formula	case	functional	remark	(+3/+1) charge transition level above the a-HfO$_{2}$ VBM [eV]
O vacancy with added H near the amorphous HfO$_{2}$/amorphous SiO$_{2}$ interface (model 2)	0.3 Å from interface 1 on the amorphous HfO$_{2}$ side	HSE	one site in one model; the passivant doesn't stay bonded at the defect; an unsure charge correction; this method missed its lab check	2.76